PBE0-D3(BJ)/SMD//B3LYP-D4 with no outer waters predicts that the aqueous conversion of [Bi(C2O4)(OH)(H2O)3] (pentagonal pyramidal, singlet, ligand bound by 2 carboxyl O) to [Bi(C2O4)(OH)(H2O)2] (square pyramidal, singlet, ligand bound by 2 carboxyl O) (balanced by liquid water; ligand, in any protonation state: oxalate) (remark: not checked against measurements) has a standard free energy change ΔG° at 25 °C of -6.0 kJ/mol. r2SCAN predicts that a substrate-free layer, 1.91 nm thick, parallel to the (111) plane of tantalum nitride (Fm-3m) (15-atomic-layer slab, Ta termination on both surfaces, 300 K, current ∥ [10-1], atomic-sphere projection) has a proportion of the total ballistic conductance G_bal in atomic plane 7 from the top (a plane of tantalum) of 11.2 % and a proportion of the total ballistic conductance G_bal in atomic plane 8 from the top (a plane of nitrogen) of 1.9 %.